Simulation summary

DFT (r2SCAN) predicts that AlP (aluminium phosphide) (space group Fd3̄) has a volume of 34.2 Å³/atom. r²SCAN, with the LDA for the positron predicts that Re₃CoB₃ (space group Cmcm) has a positron lifetime in the perfect crystal of 89 ps. DFT (r2SCAN) predicts that K₂Mo₃Te₄ (space group Pm3̄m) has a net magnetic moment of 0.00 μB/atom. DFT (r2SCAN) predicts that ScPtGe (space group Pnma) has a shear modulus of 54 GPa and a Young's modulus of 144 GPa.